First-principles data

F-terminated β-Ga2O3(010) (11.6 F/nm²), ligand transfer F* + GeCl4 → Cl* + GeFCl3, which hands Cl to a top Ga atom (originally bonded to 3 F and 2 O), periodic surface cell, 1.37 nm² in area by r2SCAN+rVV10 (remark: the ligand ends on another atom; the surface is metastable, as it has a lower form) → Cl-Ga distance in the product between the atoms that were meant to bond 3.57 Å